DFT results

We ran optB86b-vdW on Si6CSn3Ge2 [C2] and found that its density of states N(E) averaged over approximately EF ± 0.4 eV is 0.104 states/eV per atom.
When intermetallic LaCuAl [Imm2, orthorhombic] is calculated with rVV10, the density of states N(E) averaged over approximately EF ± 0.4 eV is 0.712 states/eV per atom.
We ran GGA-PBEsol on the scandium titanium zinc nitride Sc2TiZnN [P4/mmm, tetragonal] and found that its density of states N(E) averaged over approximately EF ± 0.4 eV is 0.589 states/eV per atom.
We ran r²SCAN on Ta2Pd3RhAl2 [I4mm] and found that its density of states N(E) averaged over approximately EF ± 0.4 eV is 0.499 states/eV per atom, its maximum zone-centre phonon frequency ω_max of the modelled cell is 345.0 cm-1 and its mixing energy relative to TaRh2Al and TaPd2Al in the P4/mmm structure is -5.806 meV/atom.